Computed values

(100) MgIn3 surface [No. 139], 4.6 Å thick layer
functional: r²SCAN
specific surface energy: 0.57 J/m^2

(100) LiYAlSi2 surface [No. 44], 8.1 Å thick layer
functional: GGA-PBE
workfunction: 3.77 eV

zinc-blende SiGe [F-43m], (110) surface, 3.9 Å film, hydrogen-capped
functional: HSE06@PBE
theoretical bandgap: 2.86 eV
measured: Si0.5Ge0.5 (alloy, amorphous): optical gap = 1.43 eV (film, hydrogenated a-Si,Ge:H, about 50 at.% Ge, magnetron sputtered, Tauc plot)

Ga2AlSb3 [No. 8], neutral Sb vacancy defect (next to 1 Al and 3 Ga), vs. pure elements, 30 atoms/cell
functional: r2SCAN+D4
remark: doubtful: it includes the strain energy of another functional's geometry
defect formation enthalpy ΔHf: 3.61 eV

In2PSb [R3m], (11-20) surface, 4.4 Å film
functional: GGA-PBEsol
EA: 3.63 eV

CuPt-ordered AlGaAs2 [R3m], (11-20) surface, 8.0 Å film
functional: GGA-PBE
EA: 4.12 eV

(11-20) InAlO3 surface [No. 161], 10.3 Å thick layer
functional: HSE
EA: 4.31 eV

ZrTi2N3 [P-3m1], (10-10) surface, 8.0 Å film
functional: GGA-PBEsol
workfunction: 4.05 eV